[TASK] Ba6S5Te in C2/m: hole mass (harmonic mean over directions) = 0.844 m_e
[r²SCAN+SOC] LaPt4Pd in P-6m2: density of states within about 0.2 eV of the Fermi level = 0.682 states/eV per atom
[r²SCAN+D4] TeSe2 in C2/m: theoretical smallest direct gap = 0.901 eV
[r²SCAN+SOC] Cu2HgSnS4 in I-42m, -2% uniaxial strain along [110]: energy relative to the unstrained cell = 1.990 meV/atom, uniaxial stress, positive in tension = -1.491 GPa
[HSE06 hybrid DFT] CaNa2Cl4 in C2/m: volume = 26.5 Å³/atom
[PBEsol+D3] GaIn3Se2S2 in R3m: mean electron mass = 0.09 m_e
[r²SCAN+rVV10] MgNiSb in F-43m, on the lattice of InNiSb: net moment = 0.00 μB/atom
[SevenNet-l3i5 (machine-learned potential)] CdPbBaO2Br2 in Cm: lowest optical phonon at the zone centre (negative if imaginary) = 47.56 cm⁻¹
[mBEEF] Nb3MoC2N2 in Pmm2: density of states within about 0.2 eV of the Fermi level = 0.419 states/eV per atom
[AM05] Al2Ni3PdTi2 in P-4m2: energy of formation = -0.65 eV/atom
[DFT-LDA] InSnSb in P63mc, -2.4% uniaxial strain along [0001]: volume = 28.0 Å³/atom
[r2SCAN meta-GGA] Ir2CaB2 in Fddd: density of states within about 0.2 eV of the Fermi level = 0.150 states/eV per atom
[LAK] Ni4ZrMg in F-43m: energy of formation = -0.29 eV/atom
[PET-MAD-S 1.6 (machine-learned potential)] GaAgTi in P4/nmm: elastic constant C44 = 50.79 GPa, Poisson's ratio (Hill average) = 0.325, longitudinal speed of sound in a polycrystal = 4.479 km/s, transverse speed of sound in a polycrystal = 2.281 km/s, elastic Debye temperature = 299.9 K
[DFT (PBEsol)] RhMoNbTa in F-43m: energy of formation = -0.25 eV/atom
[HSE06 hybrid DFT] AlVSc2N in P4/mmm: theoretical band gap = 0.00 eV
[DFT (PBEsol)] TaTiGe in P4/nmm: density of states within about 0.2 eV of the Fermi level = 0.551 states/eV per atom, shear modulus (Hill average) = 72.39 GPa, Young's modulus (Hill average) = 191.5 GPa, elastic constant C11 = 239.9 GPa, elastic constant C12 = 180.2 GPa, elastic constant C13 = 109.2 GPa
[r2SCAN meta-GGA] Mg2NaRbAs2 in P4mm: mean electron mass = 0.17 m_e
[DFT (PBEsol)] Ti4O in Pm-3m, on the lattice of Zr4O: electron-phonon coupling constant λ = 0.740, electrons' mean free path at 300 K = 1.580 nm
[r2SCAN meta-GGA] Tl4Hg3CdCl4 in I-42m: volume = 29.8 Å³/atom
[r2SCAN meta-GGA] SrNiSnN in P4/nmm: volume = 18.4 Å³/atom
[DFT (PBEsol)] BaCdOPo in P63mc: mean electron mass = 0.10 m_e
[HISS] ZnCuAgSiSe4 in I-4: volume = 22.7 Å³/atom
[HSE06 hybrid DFT] Sn2Au2Ba in P21/m (remark: without LO-TO splitting): top optical phonon = 149 cm-1